Computed values

MACE-MPA-0 (machine-learned potential) run on TiCo2Al3 (space group P4/mmm) finished: elastic modulus C44 = 133.9 GPa, polycrystalline Poisson's ratio ν (Hill average) = 0.268, polycrystalline longitudinal elastic wave velocity vl = 7.503 km/s, transverse elastic wave velocity in the polycrystal = 4.224 km/s, θD from elastic constants = 593.8 K
DFT (LDA) run on Cu2HgSiSSe3 (space group Cm), (010) surface, 8.0 Å film finished: computed energy band gap = 1.19 eV
PET-MAD-S 1.6 (machine-learned potential) run on CdHg3Se4 (space group I-42m), In substituting for Cd, 1 in 4 finished: substitution energy E_sub = -0.15 eV
DFT (LDA) run on TiTa5Al2C4 (space group P-3m1) (remark: doubtful: it includes the strain energy of another functional's geometry) finished: formation energy per atom = -0.68 eV per atom
DFT-PBEsol run on CdZn4SeTe4 (space group Imm2) finished: min. optical phonon freq. at Γ (imag. as negative) = 40.11 cm-1
DFT (LDA) run on CaGeSeO6 (space group P312) (remark: doubtful) finished: hole eff. mass (directional harmonic avg.) = 6.329 m_0
hybrid DFT (HSE06) run on Rb5H3Cl2 (space group C2/m) finished: formation energy per atom = -0.92 eV per atom
HLE17 run on gamma-indium(II) selenide finished: computed largest spacing between adjacent energy levels near the Fermi level = 0.942 eV, computed HOMO-LUMO gap = 0.942 eV; vs measured: band gap 1.25 eV (γ, single crystal, 298 K, PL peak energy, exfoliated multilayer flake about 20 nm thick, photoluminescence)
PBEsol+DMFT run on Ti2V2C3N(11-20) surface (space group R-3m), 5.9 Å film finished: maximum long-time d-shell magnetic moment in the paramagnetic phase = 0.188 μ_B, max. d-shell μ_inst = 1.753 μ_B, quasiparticle mass renormalization = 1.203
DFT (LDA) run on Y3PdZn3Si2(10-10) surface (space group P-62m), 11.7 Å film finished: WF = 3.25 eV
v2-sregTM run on Fe2PtAu, film, in (110) orientation,, about 8 Å thick finished: density of states within about 0.2 eV of the Fermi energy = 0.717 states/eV per atom, spin polarisation near the Fermi level = -54.17 %, highest spin magnetic moment among all atomic sites = 3.094 μ_B
DSH run on Rb2VF4 (space group I4/mmm), Cs_Rb center, 1 in 8 finished: computed largest spacing between adjacent energy levels near the Fermi level = 6.605 eV, computed HOMO-LUMO gap = 6.605 eV, total magnetic moment per cell = 0.000 μ_B, highest spin magnetic moment among all atomic sites = 2.490 μ_B